Simulation summary

crystal	case	method	remark	lower limit of log10 of the uptake rate on Mo(110) over that on SiO2 (250 °C)	upper limit of log10 of the uptake rate on Mo(110) over that on SiO2 (250 °C)
pristine Mo(110) compared to a-SiO₂ with a surface OH density of 4.1 per nm²	initial uptake of MoCl5 after the inhibitor trichloro(propyl)silane (100 Pa; a full layer wherever it stays), precursor partial pressure 10 Pa	transition-state theory on rev-vdW-DF2//r2SCAN+rVV10 (no better than guessing on published processes)	this method missed its lab check on sticking probabilities; first steps on ideal surfaces, not a film's selectivity; one patch of a glass that a learned potential made; the limits are for a further step that takes 1 s or no time; the slab has a lower form; this approach missed its lab check on selectivity; uptake on Mo(110) is rough; uptake on SiO2 may be too low	0.9	2.0